At the PBEsol level, TaWGe2Si2 (C2/m) (+3% biaxial strain in the (010) plane) shows a maximum first-shell Si–neighbour separation r$_{max}$ of 2.827 Å and a strain perpendicular to the (010) plane of -2.401 %.
At the PBEsol level, ordered Cs$_{0.5}$Na$_{0.5}$HO (Pm, #6) shows a volume per atom of 18.0 Å3/atom.
At the PBEsol0 level, In$_{2}$GaAl$_{3}$As$_{6}$ (P3m1, #156) shows a computed band gap E$_{g}$ of 1.60 eV.
According to PBE, CaCeFe$_{2}$O$_{6}$ (R32, #155) (under an applied pressure of 8 GPa) has a maximum local spin moment of 2.247 μB.
At the PET-OMAD-S (machine-learned potential) level, La2Sb (I4/mmm) (+1.6% biaxial strain in the (001) plane) shows a total energy per atom referenced to zero strain of 3.537 meV per atom and a mean in-plane stress σ$_{∥}$ (positive = tensile) of 1.052 GPa.
According to LDA, B2 cobalt monosilicide (biaxial ε$_{∥}$ = +2.4%, (111) plane) has a volume per atom of 10.4 Å3/atom.
According to PBE, Au$_{2}$Ni$_{3}$In$_{2}$ (Cm, #8) has a formation energy per atom of -0.04 eV per atom.
At the PBEsol level, ordered InP$_{0.25}$As$_{0.5}$Sb$_{0.25}$ (Cm, #8) (biaxial ε$_{∥}$ = -1.5%, (001) plane) shows a maximum first-shell Sb–neighbour separation r$_{max}$ of 2.775 Å and a strain perpendicular to the (001) plane of 1.415 %.
According to rev-vdW-DF2, GeScSbTe4 (R3m) (+1.6% biaxial strain in the (0001) plane, other dimensions held) has a mean nearest-neighbour distance of 2.932 Å, a d$_{min}$(Te–first shell) of 2.856 Å and a maximum first-shell Te–neighbour separation r$_{max}$ of 3.316 Å.
At the PBEsol level, ordered GaTe$_{0.5}$S$_{0.5}$ (Fmmm, #69) shows a volume per atom of 23.7 Å3/atom.
At the PBE level, TaNbSe$_{5}$ (Cm, #8) (uniaxial strain ∥ [001]: +3%) shows a total energy per atom referenced to zero strain of 0.717 meV per atom and a uniaxial stress (tension positive) of 0.433 GPa.
According to WC, a two-dimensional (2D) nanosheet of Sb$_{2}$SeTe$_{2}$ (biaxially strained in plane by +2%) has a computed band gap E$_{g}$ of 0.57 eV.
At the rSCAN level, TaNbCN (P4/mmm, #123) shows a density of states N(E) averaged over approximately E$_{F}$ ± 0.2 eV of 0.390 states/eV per atom and an average Fermi velocity of 8.884 10⁵ m/s.
According to PBE, LaLuO2S (P3m1) has a unit-cell parameter a of 3.964 Å, a mass density of 5.722 g cm⁻³, a mean nearest-neighbour distance of 2.240 Å and a maximum first-shell O–neighbour separation r$_{max}$ of 2.358 Å.
At the PET-OMat-S (machine-learned potential) level, Pt$_{3}$NiGeSi$_{3}$ (Pm, #6) (uniaxial strain ∥ [001]: +2%) shows a volume per atom of 15.0 Å3/atom.
At the LDA level, Hf4TiTa5Si6 (P3) shows a density of states N(E) averaged over approximately E$_{F}$ ± 0.4 eV of 0.675 states/eV per atom.